{"formula": "LiNiTc2O8", "sg": "P-3m1", "xc": "r2SCAN", "magnetic Curie temperature [K]": 132, "magnetic ordering temperature in the mean-field approximation [K]": 222, "Curie–Weiss temperature [K]": 222, "spin-wave bandwidth [meV]": 167}
{"formula": "InAlCr2O6", "sg": "R3", "xc": "r2SCAN+U", "stiffness matrix element C15 [GPa]": -9.0}